La3Ge (space group P42/n), (001) surface; DFT (PBEsol); work function φ 3.0 eV
CoNi (space group Fd-3m), (100) facet; r2SCAN meta-GGA; work function φ 4.7 eV
Hf5CuSn3 (space group P63/mcm), (0001) surface; r2SCAN meta-GGA; work function φ 3.6 eV
FeSiB (space group Cmcm), (131) facet; r2SCAN meta-GGA; work function φ 4.6 eV